DFT results

Formula	System	Functional	Remark	Quadrupole coupling C_Q of ¹⁷O [MHz]
low-density a-InGaZnO4 (ρ = 4.75 g/cm³)	O atom (bonded to 2 In and 1 Zn; 1.70 Å from the defect) at interstitial H (charge +1; as a hydroxyl; nearest metals Ga at 2.5 Å, Ga at 2.5 Å, Zn at 2.6 Å, In at 2.9 Å and In at 3.2 Å)	HSE06 on r2SCAN geometries	such values missed their lab check; a learned potential made the glass; the structure isn't a minimum in HSE06	-3.64